{"formula": "surface reaction SiHCl3* → SiHCl2* + Cl* on the (110) face of CsCl-type RuSi with mixed Ru–Si termination and 2.1 preadsorbed C(CH2)3 per nm²", "case": "0.97 nm² cell, tmm: trimethylenemethane", "xc": "RPBE//rev-vdW-DF2", "reverse activation barrier from the separately adsorbed products [eV]": 1.72, "ETS relative to the gas-phase reactant [eV]": 1.38}
{"formula": "amorphous ternary oxide containing indium and gallium in a mole ratio of 2 to 1", "case": "In atom (bonded to 6 O; 3.76 Å from the defect) at an O vacancy (charge +2; the missing O was bonded to 1 In and 2 Ga; nearest metals Ga at 2.1 Å, In at 2.2 Å, Ga at 2.6 Å, Ga at 2.8 Å and In at 3.6 Å)", "xc": "LAK on r²SCAN geometries", "remark": "such values missed their lab check, which had only other elements; a learned potential made the glass; includes a lasting rearrangement of the glass", "QCC C_Q for In-115 [MHz]": -195}
{"formula": "amorphous ternary oxide containing indium and gallium in a mole ratio of 3 to 1", "case": "In atom (with a share of the trapped electrons; neighbours O at 2.14, 2.31, 2.31 and 2.45 Å; nearest metal In at 2.91 Å; 4.28 Å from the defect) at interstitial H (charge -1; as a hydroxyl; nearest metals Ga at 2.7 Å, Ga at 2.7 Å, In at 2.8 Å, In at 2.8 Å and Ga at 3.2 Å)", "xc": "LAK on r²SCAN geometries", "remark": "such values missed their lab check, which had only other elements; a learned potential made the glass; metals trap two of the electrons, and in HSE06 such forms are almost never as stable as charge +1; includes a lasting rearrangement of the glass; the sign means little, as η is near 1", "QCC C_Q for In-115 [MHz]": -338, "electric field gradient asymmetry parameter": 0.97}
{"formula": "HfN", "sg": "Fm-3m, no. 225", "case": "unsupported nanowire of diameter 0.43 nm with its axis along [110], made, 4 atoms per repeat, as Hf2N2", "xc": "r2SCAN", "remark": "magnetic here, unlike the bulk, perhaps spuriously", "electronic DOS per atom at the Fermi energy (smearing applied, Fermi energy in the bandgap) [states/(eV atom)]": 0.000}
{"formula": "hydroxylated monoclinic HfO2(001), with 7.6 bridging OH per nm²", "case": "band of the O-H stretch of hydrogen-bonded OH bonded to two Hf (the higher in wavenumber of 2 such; one mode per cell) at the reacting site before the step O-H* + O-HfCl3* → (O)2HfCl2* + HCl (earlier: HfCl4 binds at O-H and loses Cl as HCl; one surface proton had also moved), 1.1 nm² cell", "xc": "r²SCAN+rVV10", "remark": "such values missed their lab check in r2SCAN+rVV10; rough for a hydrogen-bonded group", "Morse-estimated fundamental ν01 [cm⁻¹]": 3341}
{"formula": "MoO2Cl2* → MoO2Cl* + Cl* on H-precovered, Si-terminated Mo3Si(110) (14.8 H/nm²)", "case": "1.35 nm² cell", "xc": "r²SCAN+rVV10//rev-vdW-DF2", "remark": "the same calculation in rev-vdW-DF2 missed its lab check on clean surfaces' barriers; the layer rearranges into a higher form than its reference, and a lower one may exist", "ETS relative to the gas-phase reactant [eV]": -2.42, "ΔEa,app (covered − clean), with gas-phase reference states [eV]": 0.47}
{"formula": "AlClF2* → AlF2* + Cl* on the Al-terminated NiAl(100) surface", "xc": "r²SCAN+rVV10//rev-vdW-DF2", "remark": "this method puts whole depositions too far uphill", "ΔE of reaction with adsorbates at infinite separation [eV]": 0.11}
{"formula": "elementary step Al(C2H5)I2* → AlI2* + C2H5* over Al/Cu-terminated η2-CuAl(001) with lattice axes ordered b < c < a", "xc": "harmonic transition-state theory on RPBE//rev-vdW-DF2", "log10(k1/s⁻¹), forward step, T = 200 °C": 5.9, "log10(k1/s⁻¹), forward step, T = 300 °C": 7.0, "log10(k1/s⁻¹), forward step, T = 400 °C": 7.8, "log10 of the site-normalized backward rate constant in s⁻¹ at unit coverages, 300 °C": 8.8, "log10 of the reaction probability per gas-surface collision at 300 °C": -0.4}
{"formula": "Al3Nb", "sg": "I4/mmm, no. 139", "case": "Fe dopant on an Al site (Fe_Al), the lowest of the inequivalent sites", "xc": "RPBE on r²SCAN geometries", "remark": "not checked against measurements", "heat of solution of iron (references: bulk Fe and bulk Al) [eV]": 1.12}
{"formula": "MgO", "case": "pair made of a Ti dopant on a Mg site and an O vacancy (Ti_Mg–V_O), charge -1, spin 3/2, about C4v symmetry, nucleus: O with 6 Mg at 2.09 to 2.13 Å, 4.5 Å from the atom with the most spin, mean of 4 alike", "xc": "PBEsol on HSE06 geometries", "remark": "not a gapped ground state in this method", "¹⁷O isotropic hyperfine coupling constant [MHz]": 0.37, "anisotropic part b of the ¹⁷O hyperfine interaction (A∥ = a_iso + 2b) [MHz]": 0.13, "¹⁷O quadrupole coupling constant [MHz]": 0.08, "Voronoi spin population of the atom [electrons]": -0.001}
{"formula": "Al3InP4", "sg": "P-43m, no. 215", "case": "F dopant on a P site (F_P), an ordered alloy, with the pure elements as reservoirs", "xc": "HSE06", "remark": "not checked against measurements", "E_form (EF at midgap) [eV]": -1.33, "favored charge state for the Fermi level at the gap center [e]": 0.00, "defect formation energy of the +2 charge state for EF at the valence band edge [eV]": -3.16, "defect formation energy of the 0 charge state for EF at the valence band edge [eV]": -1.33}
{"formula": "Al3Ru2", "sg": "I4/mmm, no. 139", "case": "He at a vacancy trap on the Al sublattice, the lowest of the inequivalent Al sites, He next to 9 Al and 5 Ru", "xc": "PBEsol on rescaled r²SCAN geometries", "remark": "not checked against measurements", "vacancy trapping energy of interstitial helium neglecting zero-point energy (positive when trapping is favorable) [eV]": 2.50, "zero-point-corrected vacancy binding energy E_bind of interstitial He (ZPE from r2SCAN, positive when binding is favorable) [eV]": 2.52}
{"formula": "Mo at the Σ27 (115)[1-10] symmetric tilt grain boundary in fcc Cu", "case": "substituting for Cu, 1.0 solute atoms per nm²", "xc": "PBEsol + Landauer transport", "remark": "the same calculation in r2SCAN missed its lab check on pure metals' clean boundaries; may depend on the cell's size; what a magnetic solute adds depends strongly on the functional; the functionals differ on the solute's moment; may not be converged; the boundary changed form in its last relaxation; its magnetic state is unsure", "change in specific resistance relative to the clean grain boundary [fΩ m²]": 0.301, "RA product [fΩ m²]": 0.423, "mean probability of electron backscattering at the interface [%]": 32.4, "Landauer conductance per unit area [×10¹⁵ S/m²]": 0.7657}
{"formula": "H-covered Ag(111) at a coverage of 13.9 H atoms/nm², starting from the clean surface", "case": "removal of one surface atom as AgH(g), 0.86 nm² cell", "xc": "r²SCAN+rVV10", "remark": "not checked against measurements; an upper bound", "minimum removal energy over the sites sampled, any ligands coming from the surface [eV]": 3.25}
{"formula": "GaN", "case": "Ta in an interstitial position (Ta_i), net spin 1 μB at charge +2 and 0 μB at charge +1, in a metastable form at charge +2", "xc": "HISS", "remark": "the same atoms are lower as another defect; such values missed their lab check", "reorganisation energy λ for q = +2, starting at the q = +1 equilibrium geometry [eV]": 0.85, "Huang–Rhys factor on the q = +2 potential energy surface, starting from the q = +1 structure": 42, "effective phonon frequency ħΩ for charge state +2 in the +2/+1 configuration coordinate diagram [meV]": 18, "reorganisation energy λ for q = +1, starting at the q = +2 equilibrium geometry [eV]": 0.86, "Huang–Rhys factor on the q = +1 potential energy surface, starting from the q = +2 structure": 41, "effective phonon frequency ħΩ for charge state +1 in the +2/+1 configuration coordinate diagram [meV]": 18}
{"formula": "Sb/Mo(100) (single adatom)", "xc": "r²SCAN+rVV10", "remark": "not checked against measurements; the slab's magnetism may be an artefact", "energy change on adsorbing an isolated atom on the surface (negative if bound) [eV]": -5.484}
{"formula": "elementary step CH3CH* + * → CH3C* + H* on Ir(100)", "xc": "optB88-vdW//rev-vdW-DF2", "remark": "not checked against measurements", "ΔE of reaction with adsorbates at infinite separation [eV]": -0.70}
{"formula": "amorphous Ga-Zn oxide (Ga:Zn = 2:1)", "case": "Ga atom (with a share of the trapped electrons; neighbours O at 1.89, 1.91 and 1.95 Å; nearest metal Ga at 2.47 Å; 4.14 Å from the defect) at interstitial H (charge -1; as a hydroxyl; nearest metals Ga at 2.5 Å, Ga at 2.7 Å, Ga at 3.1 Å, Ga at 3.3 Å and Ga at 3.3 Å)", "xc": "r2SCAN", "remark": "not checked against measurements; a learned potential made the glass; metals trap two of the electrons; includes a lasting rearrangement of the glass; without the cell's charged background, about 0.2 eV higher per unit of positive charge; with the core hole its sign may differ", "initial-state contribution to the Ga 1s binding energy shift from the average over Ga atoms in the defect-free film [eV]": 0.33, "Ga 1s BE shift (initial state only, same atom, defective minus pristine) [eV]": 0.08}
{"formula": "clean β-Ga2O3(010) surface", "case": "Si atom (in Cl2HSi; bonded to H and 2 Cl, and to O of the surface) of reacted SiHCl3 (split into Cl2HSi (on Ga and O) and Cl (on Ga)), coverage 0.73 per nm²", "xc": "HSE06 ΔSCF on r²SCAN+rVV10 geometries", "remark": "its lab check passed, but had no case like this; the surface is metastable, as it has a lower form; other products may be lower", "BE(Si 2p3/2) relative to E_vac of the surface prior to adsorption (single-line experimental calibration) [eV]": 109.23}
{"formula": "inward diffusion of O at the Pd(111) surface", "case": "1.7 O atoms/nm², from its most stable site up to 2.15 Å deep to that 2.15 to 4.3 Å deep", "xc": "RPBE on rescaled rev-vdW-DF2 geometries", "remark": "not checked against measurements; not the effective barrier, as the route passes a lower minimum that would trap the atom", "energy of the saddle point relative to the starting site, without zero-point energy [eV]": 0.94}
{"formula": "Al3As4In", "sg": "P-43m, no. 215", "case": "W dopant on an Al site (W_Al), an ordered alloy", "xc": "r2SCAN", "d_min(W–As), q = +2 [angstrom]": 2.45, "tungsten displacement from the lattice site in the +2 charge state [angstrom]": 0.01, "d_min(W–As), q = +1 [angstrom]": 2.48, "tungsten displacement from the lattice site in the +1 charge state [angstrom]": 0.01, "d_min(W–As), q = 0 [angstrom]": 2.51, "tungsten displacement from the lattice site in the 0 charge state [angstrom]": 0.02}
{"formula": "CN4Si2", "sg": "Aea2, no. 41", "case": "Ni in an interstitial position (Ni_i), in the growth that favours it most, with chemical potentials relative to the elements of 0 eV for Ni", "xc": "r²SCAN with HSE06 band edges", "remark": "a lower state may be missing; an unsure finite-size correction; not checked against measurements", "defect formation energy of the +2 charge state for EF at the valence band edge [eV]": -1.90, "defect formation energy of the -3 charge state for EF at the valence band edge [eV]": 16.11, "defect formation energy of the -4 charge state for EF at the valence band edge [eV]": 22.50}
{"formula": "diamond cubic Si", "sg": "Fd-3m", "case": "interstitial Pd, neutral, 1e20 defects/cm³, 300 K, relaxation-time approximation", "xc": "HSE06 (partly with r²SCAN force constants) + T-matrix and Boltzmann transport", "remark": "the same calculation in r2SCAN missed its lab check; rough, as an atom is too loosely held to be harmonic", "frequency below which phonons carry 50% of the heat [THz]": 3.5, "phonon mean free path at 50% cumulative thermal conductivity [nm]": 120}
{"formula": "monoclinic O2Zr", "sg": "P2_1/c, no. 14", "case": "pair made of a Sr dopant on a Zr site and an O vacancy (Sr_Zr–V_O), charge -1, spin 1/2, on the O site with 3 Zr at a mean 2.09 Å, about C1 symmetry, nucleus: Zr with 6 O at 2.00 to 2.28 Å, 3.59 Å from the atom with the most spin", "xc": "r²SCAN on HSE06 geometries", "remark": "hardly checked against measurements for such a metal; the orbital term is left out, and may be large; the isotropic part lacks core polarization; in a test radical the isotropic part was over 25% off the all-electron value", "axial hyperfine parameter b of ⁹¹Zr (defined by A∥ = a + 2b) [MHz]": -13.0}
{"formula": "the reaction MoBr2* → MoBr* + Br* on Si-terminated tetragonal MoSi2(112) precovered with 12.1 O per nm²", "case": "1.24 nm² cell", "xc": "rev-vdW-DF2", "remark": "this method missed its lab check on clean surfaces' barriers; the surface itself rearranges; the layer rearranges into a higher form than its reference, and a lower one may exist; the layer has a lower arrangement that the search missed; the saddle has no imaginary mode on a rigid slab; may include a further rebuilding of the surface", "reverse activation barrier from the separately adsorbed products [eV]": 1.05}
{"formula": "anatase TiO2", "sg": "I41/amd", "case": "Cr on Ti's site, charge +1, spin 1/2, about Cs symmetry, nucleus: O with 2 Ti at 1.88 to 1.92 Å and 1 Cr at 2.07 Å, 2.07 Å from the atom with the most spin", "xc": "r²SCAN on HSE06 geometries", "remark": "in a test radical the isotropic part was over 25% off the all-electron value", "¹⁷O isotropic hyperfine coupling constant [MHz]": -3.43, "anisotropic part b of the ¹⁷O hyperfine interaction (A∥ = a_iso + 2b) [MHz]": -4.42}
{"formula": "AlN(10-10) passivated with one NH2 group on every outermost Al and one H atom on every outermost N", "case": "band of the rock of NH2 bonded to Al (6 modes per cell) at the reacting site before the step N-H* + HfCl4 → N-HfCl3* + HCl, 0.9 nm² cell", "xc": "r²SCAN+rVV10", "remark": "not checked against measurements", "infrared intensity per cell for polarization perpendicular to the surface [km/mol]": 14}
{"formula": "amorphous Si46N32C26H28 (SiCN:H, [H] = 21 at.%)", "case": "reaction Si-H + HCl → Si-Cl + H2 of one molecule with one Si-H bond, at one 1.5 Å bond picked as typical, with the attacked Si bonded to H at 1.50, C at 1.78, C at 1.82 and C at 1.97 Å, and the leaving H to 1 Si", "xc": "transition-state theory on r²SCAN+rVV10", "remark": "not checked against measurements; the glass is a bond-switching model; other bonds change too; this glass's gap and easiest reactions may be those of defects; no tunnelling or back reaction", "common logarithm of the rate constant in s⁻¹ at T = 400 °C, given a molecule neighboring the bond": 1.9, "log₁₀ of the pseudo-first-order rate constant per bond in s⁻¹, in equilibrium with gas at 1 bar and 400 °C": -1.2, "common logarithm of the rate constant in s⁻¹ at T = 900 °C, given a molecule neighboring the bond": 6.4, "log₁₀ of the pseudo-first-order rate constant per bond in s⁻¹, in equilibrium with gas at 1 bar and 900 °C": 2.0}
{"formula": "C", "sg": "Fd-3m, no. 227", "case": "substitutional W impurity (W_C), charge +1, spin 1/2, about D2d symmetry, nucleus: C with 3 C at 1.50 to 1.52 Å and 1 W at 1.86 Å, 1.86 Å from the atom with the most spin, mean of 4 alike", "xc": "r²SCAN on HSE06 geometries", "Voronoi spin population of the atom [electrons]": 0.021}
{"formula": "amorphous ternary oxide containing gallium and zinc in a mole ratio of 1 to 1", "case": "Ga atom (bonded to 4 O at 1.81 to 1.87 Å), defect-free, quenched sample 4", "xc": "r²SCAN with semicore states", "remark": "such values missed their lab check; a learned potential made the glass", "C_Q(⁷¹Ga) [MHz]": 7.5}
{"formula": "low-cristobalite SiO2(101) (single-silanol coverage: 4.9 nm⁻²)", "case": "band of the rock of CH3 bonded to C (mixed with the Si-O stretch of O bonded to Mo and Si; Mo-O stretch of O bonded to Mo and Si; the lower in wavenumber of 2 such; one mode per cell) at the reacting site after the step O-MoCl4* + AlEt3 → O-MoEtCl3* + AlEt2Cl (earlier: MoCl5 binds at O-H and loses Cl as HCl), 1.6 nm² cell", "xc": "rev-vdW-DF2", "remark": "not checked against measurements; the product may have lower forms", "infrared intensity per cell for polarization perpendicular to the surface [km/mol]": 200}
{"formula": "α-Ga2O3 (R-3c) with a 3.12% Ce fraction on the Ga sublattice (1.3×10²¹ cm⁻³)", "case": "periodic array of neutral dopants, at the undoped r2SCAN lattice, no spin-orbit coupling", "xc": "TASK on r²SCAN geometries", "remark": "not checked against measurements; dopant states pin the Fermi level, so the carrier count is an estimate", "mean energy of the second-lowest majority-spin Ce f level in the conduction band (above the valence band edge) [eV]": 6.18, "bottom of the second-lowest majority-spin Ce f level in the conduction band (above the valence band edge) [eV]": 6.01, "top of the second-lowest majority-spin Ce f level in the conduction band (above the valence band edge) [eV]": 6.33, "filling of the second-lowest majority-spin Ce f level in the conduction band [%]": 0.0, "share on Ce of the second-lowest majority-spin Ce f level in the conduction band [%]": 95}